DFT results

Task: estimate the DFT-PBE result for the (101) surface plane of Li<sub>4</sub>WO<sub>4</sub> (space group I4/m) (11.7 Å film).
Answer: nearest-neighbor distance averaged over all atoms 1.914 Å, extent of the slab's atomic coordinates along the surface normal 10.84 Å and shortest interatomic contact 1.877 Å

Task: estimate the DFT-PBE result for the (010) surface plane of MnFe<sub>3</sub> (space group Cmmm) (6.0 Å film) (remark: doubtful).
Answer: nearest-neighbor distance averaged over all atoms 2.436 Å, extent of the slab's atomic coordinates along the surface normal 4.045 Å and shortest interatomic contact 2.429 Å

Q: What does HSE06@PBE give for the (110) surface of Na2PtH6 (space group Fm-3m) (7.7 Å film)?
A: The ionisation energy is 6.93 eV.

Q: What does DFT-PBE give for a free-standing 2D crystal of WVZr2S8 (remark: not the ground state)?
A: The density of electronic states g(E) within roughly 0.4 eV on either side of the Fermi level is 0.514 states/eV per atom and the spin polarisation in the vicinity of the Fermi level is 29.80 %.

Q: What does DFT (r2SCAN) give for vanadium replacing Re in cubic ReO<sub>3</sub> (space group Pm-3m) (1 in 8)?
A: The density of electronic states g(E) within roughly 0.4 eV on either side of the Fermi level is 0.224 states/eV per atom.

Task: estimate the SevenNet-0+D3(BJ) (machine-learned potential) result for LiBiO<sub>3</sub> (space group R-3c).
Answer: cell volume per atom 12.3 Å3/atom

Q: What does DFT-PBEsol give for Ga replacing Pt (Ga<sub>Pt</sub>) (next to 3 S and 3 Se) in a sheet of Pt<sub>4</sub>S<sub>4</sub>TeSe<sub>3</sub> (25% Ga)?
A: The lattice parameter a is 7.212 Å, the vertical height h between the lowest and highest atoms is 2.820 Å, the average nearest-neighbor distance at the 6-coordinate dopant site is 2.538 Å and the per-atom area change ΔA/A<sub>0</sub> is -2.114 %.

Q: What does DFT-PBEsol give for Ni<sub>4</sub>Bi<sub>3</sub>AsP<sub>4</sub> (space group P1)?
A: The density of electronic states g(E) within roughly 0.4 eV on either side of the Fermi level is 0.411 states/eV per atom and the mixing enthalpy with respect to Pca21 NiAsP and Pca21 NiBiP is 33.99 meV per atom.